Crystal; Case; Method; Remark; Change in adsorbate binding energy from the clean surface (positive = weakened, negative = strengthened) [eV]
MoOCl4* on CO-precovered Mo(110), 10.7 CO nm⁻²; surface cell area 1.12 nm²; RPBE//rev-vdW-DF2; "the same calculation in rev-vdW-DF2 missed its lab check on clean surfaces; a pose with a barely broken bond is lower; an adsorbed state may be short-lived; it may split as it lands; it binds differently on the clean surface"; 4.04